Simulation summary

## CsRbPdBrCl5 (Imm2)
r²SCAN results
formation energy: -1.40 eV per atom

## B1 InN, (110) facet, 9.8 Å film
PBEsol results
density of states within about 0.2 eV of the Fermi level: 0.142 states/eV per atom